## Ru$_2$OsAl$_6$ (C222, no. 21), carriers: electrons, per-atom: 0.02
r²SCAN results
r2SCAN superconducting T$_c$ for n-type doping of 0.02 electrons/atom: 0.0 K
superconducting critical temperature T$_c$ at an electron doping of 0.02 per atom (anisotropic theory, r2SCAN): 0.0 K
EPC constant λ at an n-type doping level of 0.02 electrons/atom (r2SCAN): 0.20
ω$_{log}$ (r2SCAN, electron doping of 0.02 e/atom): 27.6 meV

## DyBiO$_3$ (R3c, no. 161), carriers: electrons, per-atom: 0.02
r²SCAN results
r2SCAN superconducting T$_c$ for n-type doping of 0.02 electrons/atom: 2.5 K
superconducting critical temperature T$_c$ at an electron doping of 0.02 per atom (anisotropic theory, r2SCAN): 2.3 K
EPC constant λ at an n-type doping level of 0.02 electrons/atom (r2SCAN): 0.57
ω$_{log}$ (r2SCAN, electron doping of 0.02 e/atom): 14.0 meV